Calculated properties

compound & space group & system & method & remark & calculated band gap [eV] \\
\hline
NbMo2Se4Te2 & Cm & - & HSE06+D3(BJ) & - & 0.00 \\
ordered Mg0.25Hg0.25Zn0.25Cd0.25S & Pm & - & HSE06 hybrid DFT & - & 1.93 \\
HgGeSe & P2_1/m & (1 0 0)-oriented surface, 15.7-Å-thick slab & r2SCAN meta-GGA & doubtful: this method may have relaxed the cell to another structure than the given one & 0.17 \\
Nb2TiVS6O2 & C2/m & - & HSE06 hybrid DFT & - & 0.00 \\